r2SCAN-D4//ωB97X-D3(BJ) predicts that the gas-phase ion-pair formation e⁻ + GeMe3F → GeMe3⁺ + F⁻ + e⁻ (remark: not checked against measurements) has a 0 K thermochemical limit for the reaction of 8.77 eV.

r2SCAN gives a Zn atom (bonded to 4 O; 3.56 Å from the defect) at interstitial H (charge +1; as a hydroxyl; nearest metals Ga at 2.3 Å, Zn at 2.4 Å, Ga at 2.5 Å, Ga at 2.9 Å and In at 3.3 Å) in a-In–Ga–Zn–O with cation ratio In:Ga:Zn = 2:1:2 (remark: such values missed their lab check; a learned potential made the glass; includes a lasting rearrangement of the glass) a ⁶⁷Zn quadrupole coupling constant (C_Q) of 25.3 MHz and a quadrupolar asymmetry of 0.43.

harmonic transition-state theory on rev-vdW-DF2 gives the dissociation of adsorbed CH3CHCH into adsorbed CH2CHCH and H on the N/Ti-terminated TiN(100) surface (remark: this method missed its lab check on barriers) a log10 of the forward rate constant in s⁻¹ at 200 °C of -0.8, a log10 of the forward rate constant in s⁻¹ at 300 °C of 1.4, a log10 of the forward rate constant in s⁻¹ at 400 °C of 3.0 and a lg(k_rev/s⁻¹) at 300 °C, site-normalised, unit coverages of 9.4.

r2SCAN+rVV10//rev-vdW-DF2 predicts that the reaction Mo(N(CH3)2)3* → Mo(N(CH3)2)2* + N(CH3)2* on Si-terminated hexagonal MoSi2(10-11) (remark: this method puts whole depositions too far uphill) has a surface reaction energy ΔE, each adsorbate in its own cell of -0.97 eV.